Computed values

At the r2SCAN on a learned potential's paths level, Tl migration by the interstitial mechanism in EuTl3 (Pm-3m) (path: the easiest) shows a migration barrier of 0.08 eV. According to r2SCAN with HSE06 band edges, the Co(Mo) defect in Y2Mo4O15 (P21/c, No. 14) (site 4e at 0.12 0.1 0.16, in the growth that favours it most) has a formation energy with Fermi level at valence band top (charge -3) of 14.57 eV.